Computed values

Calculations on a Zn atom (neighbours O at 1.92, 1.94 and 1.95 Å; H at 1.71 Å; nearest metal Zn at 2.92 Å; 1.71 Å from the defect) at interstitial H (charge -1; as H on metal; nearest metals Zn at 1.7 Å, Zn at 1.7 Å, Zn at 1.7 Å, Zn at 3.3 Å and Zn at 3.4 Å) in a-InZnO (In:Zn = 1:5) with LAK ΔSCF on r²SCAN geometries (remark: not checked against measurements; a learned potential made the glass; usually not the lowest form at this charge; without the cell's charged background, about 0.2 eV higher per unit of positive charge) yield a Zn 2p core-level binding energy shift relative to the Zn average in the defect-free film of -0.33 eV.

Calculations on a Zn atom (neighbours O at 2.00, 2.05, 2.06 and 2.07 Å; H at 1.71 Å; nearest metal In at 3.08 Å; 1.71 Å from the defect) at an O vacancy with one H 2.9 Å away (charge -1; as H on metal; the missing O was bonded to 1 In, 1 Ga and 2 Zn; the metals nearest to the vacant site are Ga at 1.7 Å, In at 1.9 Å, Zn at 2.2 Å, Zn at 2.3 Å and In at 3.6 Å) in a-In–Ga–Zn–O with cation ratio In:Ga:Zn = 3:2:1 with HSE06 ΔSCF on r²SCAN geometries (remark: not checked against measurements; a learned potential made the glass; it may ionize in a larger cell; metals trap two of the electrons, and in HSE06 such forms are almost never as stable as charge +1; without the cell's charged background, about 0.2 eV higher per unit of positive charge) yield a Zn 2p core-level binding energy shift relative to the Zn average in the defect-free film of -0.42 eV.

With LAK ΔSCF on r²SCAN geometries, we obtain for a Zn atom (neighbours O at 1.86, 1.87, 2.11 and 2.42 Å; nearest metal Ga at 2.81 Å; 2.44 Å from the defect) at an O vacancy (charge +2; the missing O was bonded to 2 Ga and 1 Zn; nearest metals Ga at 1.8 Å, Zn at 2.4 Å, Ga at 2.5 Å, Ga at 3.2 Å and Ga at 3.5 Å) in amorphous Ga-Zn oxide (Ga:Zn = 5:1) (remark: not checked against measurements; a learned potential made the glass; without the cell's charged background, about 0.2 eV higher per unit of positive charge) a Zn 2p core-level binding energy shift relative to the Zn average in the defect-free film of 0.87 eV.

With LAK ΔSCF on r²SCAN geometries, we obtain for a Zn atom (with a share of the trapped electrons; neighbours O at 1.90 and 2.01 Å; nearest metal Zn at 2.38 Å; 1.88 Å from the defect) at an O vacancy (charge 0; the missing O was bonded to 4 Zn; nearest metals Zn at 1.8 Å, Zn at 1.8 Å, Zn at 1.9 Å, Zn at 3.0 Å and Ga at 3.3 Å) in a-GaZnO (Ga:Zn = 1:1) (remark: not checked against measurements; a learned potential made the glass) a Zn 2p core-level binding energy shift relative to the Zn average in the defect-free film of 0.10 eV.

Calculations on a Zn atom (with a share of the trapped electrons; neighbours O at 2.00, 2.01 and 2.13 Å; nearest metal Ga at 2.45 Å; 1.63 Å from the defect) at an O vacancy (charge 0; the missing O was bonded to 2 In, 1 Ga and 1 Zn; nearest metals Zn at 1.6 Å, Ga at 1.7 Å, In at 2.4 Å, In at 2.6 Å and In at 3.5 Å) in a-In–Ga–Zn–O with cation ratio In:Ga:Zn = 2:3:1 with HSE06 ΔSCF on r²SCAN geometries (remark: not checked against measurements; a learned potential made the glass) yield a Zn 2p core-level binding energy shift relative to the Zn average in the defect-free film of 0.14 eV.

Calculations on a Zn atom (neighbours O at 1.87, 1.89 and 1.90 Å; nearest metal Zn at 2.78 Å; 2.33 Å from the defect) at an O vacancy (charge +2; the missing O was bonded to 1 In, 1 Ga and 2 Zn; nearest metals Ga at 1.9 Å, Zn at 2.3 Å, Zn at 2.3 Å, In at 2.8 Å and Zn at 3.4 Å) in a-In–Ga–Zn–O with cation ratio In:Ga:Zn = 1:3:2 with HSE06 ΔSCF on r²SCAN geometries (remark: not checked against measurements; a learned potential made the glass; without the cell's charged background, about 0.2 eV higher per unit of positive charge) yield a Zn 2p core-level binding energy shift relative to the Zn average in the defect-free film of 0.70 eV.

Calculations on a Zn atom (with a share of the trapped electrons; neighbours O at 2.00, 2.06 and 2.16 Å; nearest metal Ga at 2.45 Å; 2.4 Å from the defect) at an O vacancy holding one H (charge -1; as H on metal; the missing O was bonded to 2 In and 2 Zn; nearest metals In at 2.2 Å, In at 2.3 Å, Zn at 2.4 Å, Ga at 2.9 Å and Zn at 3.0 Å) in a-In–Ga–Zn–O with cation ratio In:Ga:Zn = 2:1:3 with LAK ΔSCF on r²SCAN geometries (remark: not checked against measurements; a learned potential made the glass; it may ionize in a larger cell; metals trap two of the electrons, and in HSE06 such forms are almost never as stable as charge +1; without the cell's charged background, about 0.2 eV higher per unit of positive charge) yield a Zn 2p core-level binding energy shift relative to the Zn average in the defect-free film of -0.01 eV.

With r²SCAN ΔSCF, we obtain for a Zn atom (neighbours O at 1.89, 2.04 and 2.08 Å; H at 1.64 Å; nearest metal In at 2.79 Å; 1.64 Å from the defect) at interstitial H (charge -1; as H on metal; nearest metals Zn at 1.6 Å, In at 2.1 Å, In at 2.6 Å, In at 3.0 Å and In at 3.4 Å) in a-In–Ga–Zn–O with cation ratio In:Ga:Zn = 2:1:2 (remark: not checked against measurements; a learned potential made the glass; usually not the lowest form at this charge; without the cell's charged background, about 0.2 eV higher per unit of positive charge) a Zn 2p core-level binding energy shift relative to the Zn average in the defect-free film of -0.02 eV.